DFT results

With DFT (r2SCAN), we obtain for H at an interstitial site near the interface between HfO2/SiO2 and strained Si0.75Ge0.25(001) (in-plane lattice parameter of Si) (0.4 Å inside Si0.75Ge0.25 from interface 4, where its bottom (001) surface meets SiO2, bonds to 2 Si in charge state +1 and to 1 Si in charge state -1) (remark: one site in one model; a metastable level in HSE06; the same calculation in HSE06 missed its lab check) a trap energy ET − EV for the +1/0 transition, with respect to the Si0.75Ge0.25 valence band of 0.47 eV.

With HISS, we obtain for a Si dangling bond (backed by two Si and one Ge, a centre of the Pb family) near the interface of SiO2 on Si0.75Ge0.25(001) strained to Si (0.9 Å into the Si0.75Ge0.25 from interface 1) (remark: one site in one model; one charge is only metastable; the same calculation in HSE06 failed its lab check on Si and SiC) a trap energy ET − EV for the +1/0 transition, with respect to the Si0.75Ge0.25 valence band of -0.15 eV.